## WAl3 (#221)
r²SCAN results
remark: without LO-TO splitting
top zone-centre optical mode: 360 cm-1

## Al5P2As3 (Cm), at 6 GPa
GGA-PBEsol results
remark: without LO-TO splitting
top zone-centre optical mode: 461 cm-1

## Cs2ZnF4 (#139)
r²SCAN results
remark: without LO-TO splitting
top zone-centre optical mode: 388 cm-1

## Ti2ZnGe3 (#38), -1% equibiaxial strain in (100)
GGA-PBEsol results
remark: without LO-TO splitting
top zone-centre optical mode: 315 cm-1

## blue gold (AuIn2), +1.5% [110] uniaxial strain
HSE results
remark: without LO-TO splitting
top zone-centre optical mode: 118 cm-1

## In6AlP4As3 (#160)
r²SCAN results
remark: without LO-TO splitting
top zone-centre optical mode: 368 cm-1

## antiperovskite Sr3SnO (#221), -1.2% equibiaxial strain in (001)
GGA-PBEsol results
remark: without LO-TO splitting
top zone-centre optical mode: 267 cm-1

## Cs2SCl4Br2 (#139)
r²SCAN results
remark: without LO-TO splitting
top zone-centre optical mode: 326 cm-1

## SrAuSi (#194)
GGA-PBEsol results
remark: without LO-TO splitting
top zone-centre optical mode: 300 cm-1

## Zr3MoSi2 (#42)
GGA-PBEsol results
remark: without LO-TO splitting
top zone-centre optical mode: 386 cm-1

## D019 Fe3Ga, +1.6% axial strain along [0001] at fixed cross-section
PET-OMat-S (machine-learned potential) results
remark: without LO-TO splitting
top zone-centre optical mode: 279 cm-1

## Al2Ge4O11 (#2), in the unit cell of Al2Si4O11
HSE06+D3(BJ) results
remark: without LO-TO splitting
top zone-centre optical mode: 1124 cm-1

## Ti (P6/mmm), +1.5% uniaxial strain along [0001], other dimensions held
r²SCAN results
remark: without LO-TO splitting
top zone-centre optical mode: 229 cm-1

## Cd2Zn3S2Se3 (R3m), +2% biaxial strain in the (11-20) plane, other dimensions held
HSE results
remark: without LO-TO splitting
top zone-centre optical mode: 306 cm-1

## NbRh4Al5 (#123)
HSE results
remark: without LO-TO splitting
top zone-centre optical mode: 417 cm-1

## ordered Hf0.5Zr0.5O2 (#119)
GGA-PBEsol results
remark: without LO-TO splitting
top zone-centre optical mode: 629 cm-1